DFT results

According to HSE06 at r²SCAN's lattice, the Li_{Mg}–N_{O} pair in magnesia (Fm-3m) (defect charge +3, Cs point symmetry) has a mean distance from N to 2 O neighbours (for the defect's N) of 1.358 Å and a mean distance from Li to 3 O neighbours (for the defect's Li) of 1.844 Å.
According to PBEsol at r²SCAN's lattice, the Al_{Zr}–N_{O} pair in HZO (Pc) (polar o-phase, alternating Hf/Zr (001) layers, q = +3, 3-coordinate O site, defect point group C1) has a mean distance from N to 2 O neighbours (for the defect's N) of 1.348 Å and a mean distance from Al to 3 O neighbours (for the defect's Al) of 1.836 Å.
At the HSE06 at r²SCAN's lattice level, the Al_{Sn}–N_{O} pair in rutile stannic oxide (charge state +4, C1 symmetry) (remark: the defect has a further local mode, which wasn't calculated) shows a mean distance from N to 2 O neighbours (for the defect's N) of 1.250 Å and a mean distance from Al to 3 O neighbours (for the defect's Al) of 1.759 Å.